Calculated properties

r²SCAN+rVV10 with HSE06 band edges run on Fm-3m Cu(100) on I4/mmm Ca4Sb2O(001) (remark: this method failed a lab check: a barrier's change between two metals on one substrate) finished: electron barrier height = 0.260 eV, hole barrier height = 1.10 eV
r²SCAN+rVV10 with HSE06 band edges run on NbRu(111)/TaBO4(110) (remark: this method failed a lab check: a barrier's change between two metals on one substrate) finished: electron barrier height = 1.07 eV, hole barrier height = 4.23 eV
r²SCAN+rVV10 with HSE06 band edges run on Fm-3m Ni(111) on P63/mmc Al5C3N(0001) (remark: this method failed a lab check: a barrier's change between two metals on one substrate) finished: electron barrier height = 0.681 eV, hole barrier height = 1.62 eV
r²SCAN+rVV10 with HSE06 band edges run on Cmcm TiSi2(010) on Pnnm In4Se3(100), fit 2 (remark: this method failed a lab check: a barrier's change between two metals on one substrate) finished: electron barrier height = 0.171 eV, hole barrier height = 0.452 eV
r²SCAN+rVV10 with HSE06 band edges run on P63/mmc Co(10-10) on C2/m As2Te3(100) (remark: this method failed a lab check: a barrier's change between two metals on one substrate) finished: electron barrier height = 0.199 eV, hole barrier height = 0.466 eV
r²SCAN+rVV10 with HSE06 band edges run on Fm-3m Rh2P(100) on F-43m InAs(100) (remark: this method failed a lab check: a barrier's change between two metals on one substrate) finished: electron barrier height = -0.00225 eV, hole barrier height = 0.293 eV
r²SCAN+rVV10 with HSE06 band edges run on Y3Ge4(001)/Sb2S3(100) (remark: this method failed a lab check: a barrier's change between two metals on one substrate) finished: electron barrier height = 0.116 eV, hole barrier height = 1.67 eV
r²SCAN+rVV10 with HSE06 band edges run on Pt(111) bonded to LiYF4(112) (scheelite structure) finished: electron barrier height = 5.24 eV
r²SCAN with hybrid band edges run on amorphous Hf0.9Be0.1O1.9 on 4H-SiC (remark: a learned potential made the glass; this method failed a lab check: barrier for electrons) finished: electron barrier height = 0.792 eV
r²SCAN+rVV10 with HSE06 band edges run on Fe(110)/ScAlN2(110) [wurtzite (10-10)] (remark: this method failed a lab check: a barrier's change between two metals on one substrate) finished: electron barrier height = 1.81 eV, hole barrier height = 2.40 eV
r²SCAN+rVV10 with HSE06 band edges run on Al(110)/AgCu2PS4(110), coincidence cell 4 (remark: this method failed a lab check: a barrier's change between two metals on one substrate) finished: electron barrier height = 1.20 eV, hole barrier height = 1.29 eV
r²SCAN with HSE06 band edges run on Zr–BP(001) interface (remark: this method failed a lab check: a barrier's change between two contacts on one III–V crystal; this method failed a lab check: a barrier's change between two nitrides or other such compounds on Si or Ge) finished: electron barrier height = 0.843 eV, hole barrier height = 1.10 eV
r²SCAN+rVV10 with HSE06 band edges run on P4/mmm FePt(001) on I-4 ZnGa2Se4(001), fit 3 (remark: this method failed a lab check: a barrier's change between two metals on one substrate) finished: electron barrier height = 1.10 eV, hole barrier height = 1.32 eV
r²SCAN+rVV10 with HSE06 band edges run on RuO2(101)/Ag4SiO4(110) (remark: this method failed a lab check: a barrier's change between two metals on one substrate) finished: electron barrier height = 0.739 eV, hole barrier height = 1.06 eV
r²SCAN with HSE06 band edges run on CoSi2–InAs(110) interface (remark: this method failed a lab check: a barrier's change between two contacts on one III–V crystal; this method failed a lab check: a barrier's change between two nitrides or other such compounds on Si or Ge) finished: electron barrier height = -0.410 eV, hole barrier height = 0.659 eV
r²SCAN+rVV10 with HSE06 band edges run on Fm-3m NdTe(100) on I-42d CuInTe2(001) (remark: this method failed a lab check: a barrier's change between two metals on one substrate; 4f levels left out) finished: electron barrier height = 0.689 eV, hole barrier height = 0.142 eV
r²SCAN+rVV10 with HSE06 band edges run on TiAl3(112)/TlF(100) (remark: this method failed a lab check: a barrier's change between two metals on one substrate) finished: electron barrier height = 0.782 eV, hole barrier height = 2.71 eV
r²SCAN+rVV10 with HSE06 band edges run on Cr(110)/cubic Pr2O3(110) (remark: this method failed a lab check: a barrier's change between two metals on one substrate; 4f levels left out) finished: electron barrier height = 1.27 eV, hole barrier height = 3.77 eV
r²SCAN+rVV10 with HSE06 band edges run on Rh(111) on HfSiO4(100) (zircon structure) finished: electron barrier height = 3.34 eV
r²SCAN+rVV10 with HSE06 band edges run on V3Si(111)/Al5C3N(0001) (remark: this method failed a lab check: a barrier's change between two metals on one substrate) finished: electron barrier height = 0.372 eV, hole barrier height = 1.93 eV
r²SCAN+rVV10 with HSE06 band edges run on Mo(110)/SiGe(110) (remark: this method failed a lab check: a barrier's change between two metals on one substrate) finished: electron barrier height = 0.614 eV, hole barrier height = 0.394 eV
r²SCAN+rVV10 with HSE06 band edges run on 1L HfSe2/Zn(10-10) (remark: this method failed a lab check: a barrier's change between two contacts, against spectra) finished: electron barrier height = 0.244 eV, hole barrier height = 0.892 eV
r²SCAN+rVV10 with HSE06 band edges run on PtSi(011)/BaZnO2(10-10) (remark: this method failed a lab check: a barrier's change between two metals on one substrate) finished: electron barrier height = 0.623 eV, hole barrier height = 3.36 eV
r²SCAN+rVV10 with HSE06 band edges run on Pt(110)/Sr2Nb2O7(010) (remark: this method failed a lab check: a barrier's change between two metals on one substrate) finished: electron barrier height = 0.233 eV, hole barrier height = 3.82 eV
r²SCAN+rVV10 with HSE06 band edges run on Ir(001) bonded to ZnTiO3(10−14) (ilmenite structure) finished: electron barrier height = 1.95 eV
r²SCAN+rVV10 with HSE06 band edges run on Cu(111)/GaP(111)B (remark: this method failed a lab check: a barrier's change between two metals on one substrate) finished: electron barrier height = 1.33 eV, hole barrier height = 0.884 eV; vs experiment: Cu on GaP: Schottky barrier for electrons 1.2 eV (298 K, chemically prepared surface, photoresponse)
r²SCAN+rVV10 with HSE06 band edges run on Al(111)/Nd2O3(0001) (remark: this method failed a lab check: a barrier's change between two metals on one substrate; 4f levels left out) finished: electron barrier height = 1.62 eV, hole barrier height = 3.65 eV
r²SCAN+rVV10 with HSE06 band edges run on Cu3Sn(021)/Na3OCl(100) (remark: this method failed a lab check: a barrier's change between two metals on one substrate) finished: electron barrier height = 0.416 eV, hole barrier height = 3.25 eV
r²SCAN+rVV10 with HSE06 band edges run on Ta(110)/AgAuF4(100) (remark: this method failed a lab check: a barrier's change between two metals on one substrate) finished: electron barrier height = 0.894 eV, hole barrier height = 1.41 eV
r²SCAN+rVV10 with HSE06 band edges run on Sn(110)/ZrS3(001) (remark: this method failed a lab check: a barrier's change between two metals on one substrate) finished: electron barrier height = 0.309 eV, hole barrier height = 1.66 eV
r²SCAN with HSE06 band edges run on ScGe on Si(110) finished: electron barrier height = 0.272 eV, hole barrier height = 0.847 eV
r²SCAN+rVV10 with HSE06 band edges run on ScPd3(110)/Na2S5(110) (remark: this method failed a lab check: a barrier's change between two metals on one substrate) finished: electron barrier height = 1.45 eV, hole barrier height = 1.33 eV